r²SCAN+rVV10 predicts that Ag2SiS3 in Imm2 has a B_0 of 62 GPa. DFT (PBEsol) predicts that Ru4Pd2Ag7Zn2Ge3 in No. 123 has a volume of 14.8 A^3/atom. r2SCAN meta-GGA gives Ti4SiAs3 in No. 187 (spin-orbit: if heavy) an Allen–Dynes logarithmic average frequency of 22.7 meV and a λ_ep⟨(ħω)²⟩ in r²SCAN, including any correction for spin–orbit coupling of 193 meV². r2SCAN meta-GGA predicts that Li2Ca6Sc4O11 in P-3m1 has a smallest eigenvalue of the plasma frequency tensor of 0.09 eV, an intermediate-to-maximum principal plasma frequency ratio of 1, a solar absorptivity of a planar surface of 85 %, a visible light transmittance of a film 200 nm thick of 15 %, a negative of the ratio of the real to the imaginary part of the permittivity at 555 nm of 0.00 and a reflectance (555 nm) of 12 %. r²SCAN+U predicts that K5CuO2(O2) in No. 19 has a calculated density of 2.34 g cm⁻³ and an energy above the convex hull of competing phases of 93 meV/atom. rev-vdW-DF2 gives Ge3As2Te3 in No. 160 a total magnetic moment per atom of 0.00 μ_B/atom. r²SCAN+rVV10 gives ScSiSe3 in No. 148 (temperature: 300) a highest principal lattice thermal conductivity (LTC) at 300 K from an r2SCAN phonon BTE calculation of 10.96 W/m-K, an isotopically pure average lattice thermal conductivity at 300 K (r2SCAN, BTE) of 8.07 W/m-K, a four-phonon (4ph) share of scattering among the phonons responsible for heat transport at 300 K from the Peierls–Boltzmann equation in r2SCAN of 4.9 %, a phonon mean free path at which the normalized cumulative κ_L reaches 0.5 (BTE with r2SCAN, T = 300 K) of 77.4 nm, a r2SCAN phonon thermal conductivity in the a direction at 300 K from Boltzmann transport theory of 10.96 W/m-K and a κ_lat,b (300 K, BTE, r2SCAN) of 10.96 W/m-K. a learned potential, harmonic, on a structure that the potential relaxed and DFT didn't gives SrInO in No. 129 a MLIP-predicted lowest ω_opt(Γ) (< 0 if imaginary) of 26 1/cm, a highest Γ-point phonon frequency without LO-TO splitting (machine-learning potential) of 426 1/cm, a minimum phonon frequency over cell-doubling q-points with a machine-learned interatomic potential (negative values denote imaginary frequencies) of -26 1/cm, a most negative phonon frequency (MLIP, 0 if no imaginary modes) of -28 1/cm and a maximum phonon frequency (machine-learning potential) of 471 1/cm. HSE06 hybrid DFT predicts that CdZn3Se4 in P-43m has a volume of 24.5 A^3/atom. r2SCAN meta-GGA predicts that Ca3As2F4 in No. 25 has a computed energy gap of 0.00 eV. r2SCAN meta-GGA gives the (11-20) surface of Mg2Mo3O8 in P63mc a surface energy of 1.47 J/m^2. Boltzmann equation in the hybrid HSE06 predicts that Fe2F7 in Imma (temperature: 300) has a HSE06 mean relative line width of the phonon modes at 300 K from the Peierls-Boltzmann equation of 10.35 %. r2SCAN meta-GGA gives ordered ZnGa0.25Al1.75 in No. 156 a total magnetic moment per atom of 0.00 μ_B/atom. r²SCAN+U gives GeV2O4 in No. 227 a B_0 of 190 GPa. In the lab, Zn5(NO3)2(OH)8·2H2O (C2/m) shows a density of 3.02 g/cm³ (single crystal, measured directly). r²SCAN+rVV10 gives Zn5(NO3)2(OH)8·2H2O in C2/m a calculated density of 3.16 g cm⁻³, an energy above the convex hull of competing phases of -7 meV/atom and a cohesive energy of 3.74 eV per atom. r²SCAN+rVV10 gives In2TiS5 in No. 12 a calculated density of 4.08 g cm⁻³ and a cohesive energy of 4.18 eV per atom. r2SCAN meta-GGA gives Hg2Ge2AsP3 in No. 5 a total magnetic moment per atom of 0.00 μ_B/atom. r2SCAN meta-GGA gives LaNiSi in I41md a G of 34 GPa and a Young's modulus of elasticity of 91 GPa. r²SCAN+rVV10 gives MgCd2As2 in No. 142 a computed energy gap of 0.58 eV. r2SCAN meta-GGA predicts that the (102) chalcopyrite CuBSe2 surface has a surface energy of 0.38 J/m^2. r2SCAN meta-GGA gives double perovskite Ba2MgWO6 in Fm-3m (temperature: 300) a highest principal lattice thermal conductivity (LTC) at 300 K from an r2SCAN phonon BTE calculation of 7.36 W/m-K, an isotopically pure average lattice thermal conductivity at 300 K (r2SCAN, BTE) of 7.45 W/m-K, a four-phonon (4ph) share of scattering among the phonons responsible for heat transport at 300 K from the Peierls–Boltzmann equation in r2SCAN of 6.0 %, a phonon mean free path at which the normalized cumulative κ_L reaches 0.5 (BTE with r2SCAN, T = 300 K) of 35.6 nm, a r2SCAN phonon thermal conductivity in the a direction at 300 K from Boltzmann transport theory of 7.36 W/m-K and a κ_lat,b (300 K, BTE, r2SCAN) of 7.36 W/m-K. HSE06 hybrid DFT gives PtGeO4 in No. 65 a computed energy gap of 1.25 eV. r2SCAN meta-GGA gives CaLaAgSeS2 in No. 44 a computed minimum direct band gap of 2.40 eV. r²SCAN+U with the gap of HSE06, with independent particles predicts that NiPdO2 in No. 53 has a film k at 365 nm of 0.88 and an index of refraction of the film at 365 nm of 3.70. r²SCAN+rVV10 predicts that Zn2SnGeN4 in No. 121 has a total magnetic moment per atom of 0.00 μ_B/atom. HSE06 hybrid DFT gives Na2MgZrS4 in No. 10 a computed energy gap of 1.98 eV. HSE06 hybrid DFT gives Ca4DyO5 in I4/m a calculated density of 4.88 g cm⁻³ and an energy above the convex hull of competing phases of 98 meV/atom. DFT (PBEsol) gives Zr2CH2 in P-3m1 a phonon contribution to the resistivity at T = 300 K along the best-conducting axis of 7.17 uOhm cm, a ratio of the resistivity along the least conductive direction to that along the most conductive of 1.05, an electron-phonon resistivity at 77 K in the Ziman approximation of 0.55 uOhm cm, a phonon-limited temperature coefficient of resistivity α (300 K) of 0.480 % per K, an electron momentum relaxation time at 300 K (Drude model) of 37.4 fs and a ħω_p (PBEsol) of 4.24 eV. HSE06 hybrid DFT predicts that ordered Ga1.25Al0.75O3 in No. 8 has a total magnetic moment per atom of 0.00 μ_B/atom. r2SCAN meta-GGA predicts that the (100) surface of TlCuHfS3 in Pnma has a surface energy of 0.32 J/m^2. r2SCAN meta-GGA gives Si2As2O7 in No. 5 a calculated density of 3.01 g cm⁻³, an energy above the convex hull of competing phases of 48 meV/atom and a cohesive energy of 5.35 eV per atom. DFT (PBEsol) gives Na3PO4 in No. 31 a total magnetic moment per atom of 0.00 μ_B/atom.